When a C atom (bonded to 2 C and Si) of gaseous trimethoxy(phenyl)silane (SiPh(OMe)3) (free molecule) is calculated with PBEsol ΔSCF on r²SCAN+rVV10 geometries, the core-level C 1s binding energy (from the vacuum level, calibrated to one measured line) is 289.78 eV and the core-level C 1s binding-energy shift (relative to C bonded to 4 H in gaseous CH4) is -1.06 eV.